{"formula": "monoclinic As4 Ca3 Pd2", "sg": "C2/m", "case": "(0 0 1) face, 16.1 Å slab", "xc": "HSE12s+SOC", "vacuum work function [eV]": 4.40}
{"formula": "tetragonal Cu1 Sr2", "sg": "I4/mcm", "case": "(1 0 1) face, 12.9 Å slab", "xc": "PBEsol+D3(BJ)", "vacuum work function [eV]": 2.56}
{"formula": "TaWS3Se", "case": "N substituting for S (site 1 of 3) in a sheet, 1 in 18", "xc": "GGA-PBEsol", "remark": "doubtful", "vacuum work function [eV]": 5.57}
{"formula": "trigonal In2 Se4 Zn1", "sg": "P3m1", "case": "two-dimensional structure, 1 monolayer", "xc": "rVV10", "remark": "doubtful", "vacuum work function [eV]": 6.35}
{"formula": "TiV", "sg": "P4/nmm", "case": "(001) surface, 19.3 Å film", "xc": "HSE", "vacuum work function [eV]": 3.35}
{"formula": "tetragonal N5 Nb2 Ti2 Zr1", "sg": "I4mm", "case": "(1 1 0) face, 8.7 Å slab", "xc": "r2SCAN+D3(BJ)", "vacuum work function [eV]": 2.53}
{"formula": "Bi1 Cu1 Zn1", "case": "Sn_Bi center in a sheet, on 1 of 8 sublattice sites", "xc": "r2SCAN+SOC", "remark": "doubtful", "vacuum work function [eV]": 4.02}
{"formula": "LaSb2", "sg": "P21/c", "case": "(010) surface, 7.3 Å film", "xc": "GGA-PBEsol", "vacuum work function [eV]": 3.62}
{"formula": "monoclinic F1 K2 N2", "sg": "C2/m", "case": "(0 1 0) face, 5.7 Å slab", "xc": "GGA-PBEsol", "vacuum work function [eV]": 1.40}
{"formula": "tetragonal Au3 Sb2 Sn1", "sg": "I4/mmm", "case": "(1 0 0) face, 4.0 Å slab", "xc": "HISS", "vacuum work function [eV]": 4.69}
{"formula": "hexagonal Hf2 Si1", "sg": "P-62m", "case": "(10-10) face, 18.8 Å slab", "xc": "HSEsol", "vacuum work function [eV]": 3.90}
{"formula": "Ag1 Ti1 Zr1", "case": "thin film exposing the (101) face, ~10 Å thick, outermost Ag replaced by Zn", "xc": "GGA-PBEsol", "vacuum work function [eV]": 3.88}
{"formula": "hexagonal Mo1 Pd3 Pt3", "sg": "P6_3/m", "case": "(0001) face, 6.7 Å slab", "xc": "optB88-vdW", "vacuum work function [eV]": 5.44}
{"formula": "Zr2AuAg", "sg": "P4/mmm", "case": "(110) surface, 4.3 Å film", "xc": "r²SCAN", "vacuum work function [eV]": 3.64}
{"formula": "monoclinic Mo1 Se4 Sn1", "sg": "Cm", "case": "two-dimensional structure, 2 layers thick", "xc": "r2SCAN+rVV10", "vacuum work function [eV]": 5.58}
{"formula": "orthorhombic Cr1 Ga2 Sb2", "sg": "Ibam", "case": "(0 1 0) face, 11.7 Å slab", "xc": "r²SCAN", "vacuum work function [eV]": 4.70}
{"formula": "tetragonal B2 Mo2 V1", "sg": "P4/mbm", "case": "(1 0 1) face, 9.6 Å slab", "xc": "r²SCAN", "vacuum work function [eV]": 3.90}
{"formula": "rhombohedral Pt3 Ti2 Zn2", "sg": "R-3m", "case": "(0001) face, 13.2 Å slab", "xc": "HSE", "vacuum work function [eV]": 4.42}
{"formula": "Hf4 S4 Se6 Zr1", "case": "Sb_Se center (site 4 of 6) in a sheet, 8.33% Sb substitution", "xc": "HSE", "remark": "doubtful", "vacuum work function [eV]": 5.75}
{"formula": "rhombohedral Ba1 La3", "sg": "R-3m", "case": "(11-20) face, 11.2 Å slab", "xc": "r2SCAN+SOC", "vacuum work function [eV]": 2.53}
{"formula": "La3IrNi2Zn3", "sg": "P-62m", "case": "(10-10) surface, 12.3 Å film", "xc": "vdW-DF-cx", "vacuum work function [eV]": 2.02}
{"formula": "hexagonal Ga3 Ge1 Pd2 Y3", "sg": "P-62m", "case": "(10-10) face, 12.7 Å slab", "xc": "r²SCAN", "vacuum work function [eV]": 3.19}
{"formula": "InAlTe3", "sg": "R3m", "case": "sheet, 1 layer", "xc": "rVV10", "remark": "doubtful", "vacuum work function [eV]": 5.37}
{"formula": "rhombohedral C2 Hf1 Ta1 V1", "sg": "R3m", "case": "(11-20) face, 9.3 Å slab", "xc": "r²SCAN", "vacuum work function [eV]": 3.29}